Calculated properties

r2SCAN+U run on InVMo2O8 (P-3m1) (remark: has imaginary modes) finished: most imaginary phonon frequency = -50 cm-1, highest phonon frequency = 969 cm-1
r2SCAN+rVV10 run on Bi₄GeS₇ (Cm) (remark: has imaginary modes) finished: most imaginary phonon frequency = -49 cm-1, highest phonon frequency = 295 cm-1, highest longitudinal phonon frequency at gamma = 294 cm-1
r2SCAN+rVV10 run on SiBiP (P3m1) (remark: has imaginary modes) finished: most imaginary phonon frequency = -40 cm-1, highest phonon frequency = 493 cm-1
r2SCAN+rVV10 run on AgBiSnTe3 (P21/m) (remark: has imaginary modes) finished: most imaginary phonon frequency = -36 cm-1, highest phonon frequency = 142 cm-1